Calculated properties

Li2Ni19Si6O32 [C2/m] | hybrid DFT (HSE06) | calculated smallest direct band-gap energy Eg,dir: 4.42 eV
CdSe2 [Pbca, no. 61] | HSEsol | ΔEf: -0.42 eV/atom
Li2ZnTe2 [Fdd2, no. 43], carriers: both | hybrid DFT (HSE06) | HSE06 electron effective mass along the lightest direction: 0.28 mₑ | me* (HSE06, heaviest direction): 0.76 mₑ | assured m*_DOS,e (HSE06): 0.49 mₑ | HSE06 conduction-band complexity factor: 1.1 | assured electron complexity factor (HSE06): 1.1 | minimum vertical separation between the two lowest conduction bands near the CBM (HSE06): 0.38 eV
HfSi2O6 [C2/c, no. 15] | DFT (r2SCAN) | net magnetization: 0.00 Bohr magnetons per atom
Ni3PtAl4 [P4/mmm, no. 123] | DFT (r2SCAN) | r2SCAN square-wire resistivity ρ (w = 8 nm, T = 300 K): 20.9 μΩ-cm
KCu3O4 [P4/mmm, no. 123], temperature: 300 | Boltzmann equation in r²SCAN+U | mean relative phonon linewidth at room temperature (r2SCAN+U): 3.8 % | wave-like tunneling fraction of the lattice thermal conductivity at room temperature from the Boltzmann transport equation with r2SCAN+U: 7.55 %
Hf3Si2 [P4/mbm, no. 127], spin-orbit: if heavy | Eliashberg theory (on r²SCAN's linear response, with PBEsol's spin-orbit correction) | coherence length ξ of the defect-free superconductor from r2SCAN, with any correction for spin-orbit interaction: 1190 nm | λ⟨ω²⟩ (r2SCAN, with any SOC correction): 225 meV²
gallium phosphide (GaP), bands: hse06, direction: fastest, kelvin: 300, field: 100, length: 50 | ensemble Monte Carlo (on r²SCAN's valleys corrected by HSE06) | maximum electron drift velocity: 0.92 10⁷ cm/s | field strength at which the electron drift velocity rises to 90% of its maximum: 72 kV/cm | electron velocity roll-off from the peak field Ep to 2E_p: 13 % | drift velocity of electrons in an electric field of 100 kV/cm: 0.90 10⁷ cm/s | average electron energy at 100 kV/cm: 0.140 eV | transient electron drift velocity averaged over the initial 50 nm at 100 kV/cm: 0.94 10⁷ cm/s